MS0 gives Au substituting for Mg (next to 4 Ag and 2 Mg) in Sr2Mg3Ag2 (C2/m) (1 in 12) (remark: doubtful: it includes the strain energy of another functional's geometry) a substitutional energy of -0.7 eV.